Simulation summary

AgCoTe<sub>4</sub>(20-1) surface (C2/m), terminated by a half layer of Te over Ag; r2SCAN+rVV10; work function 4.88 eV
Mg<sub>9</sub>InBi<sub>2</sub>(001) surface (P4/mmm), terminated by 2 Mg over MgIn; r2SCAN; work function 3.78 eV
MgNi<sub>2</sub>Sb(100) surface (Fm-3m), terminated by 2 Ni over MgSb; r2SCAN; work function 4.67 eV
SrLaGa3 (Cmcm), (010) surface, ending in Sr over Ga; r2SCAN; work function 2.28 eV
Li<sub>2</sub>Nd<sub>2</sub>Si<sub>3</sub>(010) surface (Cmcm), terminated by Nd over 2 Si; r2SCAN; work function 2.33 eV
MgPdO<sub>3</sub>(10-14) surface (R3c), terminated by O over O and Pd; r2SCAN; work function 7.50 eV
Nb<sub>2</sub>P<sub>5</sub>(100) surface (Pnma), terminated by P over P; r2SCAN; work function 4.51 eV
Sr<sub>2</sub>Ni<sub>3</sub>CuSi<sub>2</sub>(10-11) surface (P3m1), terminated by a half layer of Ni over Si; r2SCAN; work function 4.18 eV
HoFe4Al8 (I4/mmm), (110) surface, ending in 2 Al over 2 Al and 2 Fe; r2SCAN; work function 4.05 eV
Rb<sub>2</sub>In<sub>3</sub>(101) surface (I4/mmm), terminated by Rb over In; r2SCAN; work function 2.22 eV
CeNiAs (P-6m2), (10-11) surface, ending in Ni over Ce; r2SCAN; work function 2.86 eV
Sc<sub>3</sub>AuGa<sub>5</sub>(10-10) surface (P-62m), terminated by ScAuGa over Ga; r2SCAN; work function 3.80 eV
CrB-type ZrSi(111) surface, terminated by Si over Zr; r2SCAN; work function 4.12 eV
U<sub>2</sub>Mo<sub>3</sub>Si<sub>4</sub>(001) surface (P2<sub>1</sub>/c), terminated by a half layer of Mo over U; r2SCAN; work function 3.36 eV
Ba2YCu2CoO7 (Pmmm), (011) surface, ending in half a plane of O over CuO; r2SCAN; work function 3.85 eV
SrIr<sub>2</sub>(111) surface (Fd-3m), terminated by Sr over 3 Ir; r2SCAN; work function 1.61 eV
CsCl-type DyMg(111) surface, terminated by Mg over Dy; r2SCAN; work function 3.47 eV
SrMnCuGe<sub>2</sub>(001) surface (I-4m2), terminated by a half layer of Sr over Ge; r2SCAN; work function 2.00 eV
θ-Ni2Si (P63/mmc), (10-10) surface, ending in half a plane of Ni over NiSi; r2SCAN; work function 4.96 eV; vs lab value: Ni2Si (Pnma): work function = 4.94 eV
Heusler Pd2HfAl (Fm-3m), (111) surface, ending in Pd over Hf; r2SCAN; work function 4.19 eV
NbNi<sub>3</sub>(010) surface (Pmmn), terminated by NbNi over 2 Ni; r2SCAN; work function 3.68 eV
Rh<sub>2</sub>Al<sub>9</sub>(001) surface (P2<sub>1</sub>/c), terminated by Rh over 2 Al; r2SCAN; work function 4.33 eV
EuIrSi3 (I4mm), (100) surface, ending in EuIrSi3 over EuIrSi3; r2SCAN; work function 4.02 eV
epsilon-W<sub>2</sub>C(11-21) surface, terminated by 3 W over 2 C; r2SCAN; work function 4.74 eV; vs lab value: W2C (phase not stated): work function = 4.58 eV (Richardson constant 190 A/cm2K2)